Simulation summary

Calculations on an H atom (of a hydroxyl; nearest O at 0.968 and 1.91 Å; its O has Ga at 1.89 Å (which has 5 O), Zn at 1.95 Å (4 O)) at interstitial H (charge +1; as a hydroxyl; nearest metals Zn at 2.4 Å, Ga at 2.4 Å, Ga at 2.6 Å, Zn at 2.6 Å and Ga at 2.8 Å) in amorphous Ga-Zn oxide (Ga:Zn = 2:1) with LAK on r2SCAN geometries (remark: such values missed their lab check, which had only other elements; a learned potential made the glass; includes a lasting rearrangement of the glass) yield a ²H C_Q of 0.281 MHz and an electric field gradient asymmetry parameter of 0.05.
With HSE06 on r2SCAN geometries, we obtain for an H atom (neighbours Ga at 1.56 Å (which has 3 O); nearest O at 2.66 and 2.74 Å; H at 2.25 Å) at an O vacancy holding two H (charge 0; as two H on metals; the missing O was bonded to 1 In, 1 Ga and 1 Zn; nearest metals Ga at 1.7 Å, Zn at 2.1 Å, In at 2.3 Å, Ga at 3.3 Å and Ga at 3.7 Å) in amorphous oxide with a metal composition of In:Ga:Zn = 1:4:1 (remark: such values missed their lab check, which had only other elements; a learned potential made the glass) a ²H C_Q of 0.072 MHz and an electric field gradient asymmetry parameter of 0.16.
With HSE06 on r2SCAN geometries, we obtain for an H atom (neighbours Ga at 1.62 Å (which has 5 O), In at 2.07 Å (5 O); nearest O at 2.32 and 2.38 Å) at interstitial H (charge -1; as H on metal; nearest metals Ga at 1.6 Å, In at 2.1 Å, Ga at 2.8 Å, Ga at 2.8 Å and Ga at 2.8 Å) in amorphous InGaO_x (In/Ga = 1/2) (remark: such values missed their lab check, which had only other elements; a learned potential made the glass; usually not the lowest form at this charge) a ²H C_Q of 0.053 MHz and an electric field gradient asymmetry parameter of 0.49.
Calculations on an H atom (of a hydroxyl; nearest O at 1.005 and 1.56 Å; its O has Ga at 1.91 Å (which has 4 O), Zn at 1.98 Å (4 O), Zn at 2.24 Å (5 O)) at an O vacancy holding two H (charge +2; as one H on metal and a hydroxyl; the missing O was bonded to 3 Ga; nearest metals Ga at 1.8 Å, Ga at 1.8 Å, Ga at 2.5 Å, Ga at 3.3 Å and Ga at 3.4 Å) in amorphous GaZnO_x (Ga/Zn = 5/1) with r²SCAN (remark: such values missed their lab check, which had only other elements; a learned potential made the glass) yield a ²H C_Q of 0.176 MHz and an electric field gradient asymmetry parameter of 0.03.
Calculations on an H atom (neighbours In at 1.80 Å (which has 5 O); nearest O at 2.58 and 2.70 Å; H at 1.87 Å) at two interstitial H from a split H2 (charge 0; as one H on metal and a hydroxyl; the metals nearest to either H are In at 1.8 Å, Ga at 2.3 Å, In at 2.7 Å, In at 2.7 Å and In at 2.8 Å) in amorphous InGaO_x (In/Ga = 1/1) with r²SCAN (remark: such values missed their lab check, which had only other elements; a learned potential made the glass) yield a ²H C_Q of 0.043 MHz and an electric field gradient asymmetry parameter of 0.11.
Calculations on an H atom (neighbours In at 1.74 Å (which has 4 O), Zn at 2.19 Å (4 O); nearest O at 2.75 and 2.76 Å) at interstitial H (charge -1; as H on metal; nearest metals In at 1.7 Å, Zn at 2.2 Å, Ga at 3.0 Å, In at 3.1 Å and In at 3.5 Å) in amorphous oxide with a metal composition of In:Ga:Zn = 10:1:1 with LAK on r2SCAN geometries (remark: such values missed their lab check, which had only other elements; a learned potential made the glass; usually not the lowest form at this charge; includes a lasting rearrangement of the glass) yield a ²H C_Q of 0.066 MHz and an electric field gradient asymmetry parameter of 0.04.
With LAK on r2SCAN geometries, we obtain for an H atom (neighbours Zn at 1.68 Å (which has 3 O), Zn at 1.81 Å (3 O); nearest O at 2.58 and 2.72 Å) at interstitial H (charge -1; as H on metal; nearest metals Zn at 1.7 Å, Zn at 1.8 Å, Zn at 2.8 Å, Zn at 3.0 Å and In at 3.0 Å) in amorphous oxide with a metal composition of In:Ga:Zn = 1:1:2 (remark: such values missed their lab check, which had only other elements; a learned potential made the glass; usually not the lowest form at this charge) a ²H C_Q of -0.037 MHz and an electric field gradient asymmetry parameter of 0.89.